Computed values

formula  system  functional  remark  result
unsupported 5-cation-layer (111) slab cleaved from ferroelectric o-HfO2 (Pca21)  polar axis ∥ c, double-sided NH3 adsorption at 3 per 45 Å² per face  r2SCAN+rVV10  not checked against measurements; the lowest empty level may be a vacuum state; sensitive to the arrangement of H; the k-mesh can miss a band edge  P+ surface electron affinity 0.58 eV; electron affinity E_vac − E_C on the side with negative bound polarization charge 2.18 eV; calculated energy band gap (counting any surface states) 2.2 eV
unsupported 6-cation-layer (100) slab cleaved from ferroelectric o-Hf0.5Zr0.5O2 (Pca21)  both faces modified, each with 2 × (2 F replacing one O) per 26 Å² cell, Hf and Zr occupying alternate planes, polar along c  HSE06 on r2SCAN+rVV10 geometries  not checked against measurements; the k-mesh can miss a band edge  electron affinity E_vac − E_C (bulk E_C, surface with positive bound polarization charge) 4.60 eV; E_vac − E_CBM(bulk) at the negative polar face 4.73 eV
a free-standing (-101) film of 8 cation layers cut from monoclinic (P21/c) ZrO2  in-plane lattice relaxed, with areas as cut, bare  HSE06 on r2SCAN+rVV10 geometries  not checked against measurements; the k-mesh can miss a band edge  electron affinity measured from the bulk E_C to the mean of the two surface vacuum levels 2.27 eV